Computed values

Task: estimate the result of a mean-field microkinetic model on RPBE//rev-vdW-DF2 (worse than guessing on published processes) for thermal ALD of Rh on Rh(111) using Rh(Me-amd)(CO)₂ and H₂O₂ (doses: 10 Pa for 2 s then 100 Pa for 10 s, with 5 s purges, Me-amd: N,N'-dimethylacetamidinate) (remark: this model missed its lab check; depends on steps whose barriers are unknown; the model has no sink for the precursor's carbon, so any that stays limits growth; unlimited, CVD-like growth from an endless supply of gas; not yet steady).
Answer: net Rh growth per cycle (100 °C) 0.95 atoms/nm²

Task: estimate the result of a mean-field microkinetic model on r2SCAN+rVV10//rev-vdW-DF2 (worse than guessing on published processes) for thermal ALD of RhAl on Al/Rh-terminated RhAl(110) from [RhCl(CO)2]2, then Al(N(CH3)2)3, then H2 (doses: 10 Pa for 2 s then 100 Pa for 10 s then 100 Pa for 10 s, with 5 s purges) (remark: this model missed its lab check; growth from the precursor alone may be false; the model has no sink for the precursor's carbon, so any that stays limits growth; unlimited, CVD-like growth from an endless supply of gas, off the film's composition; the amount may depend on the film's assumed reach; the co-reactant alone keeps depositing its own metal).
Answer: net Rh growth per cycle (400 °C) 100 atoms/nm²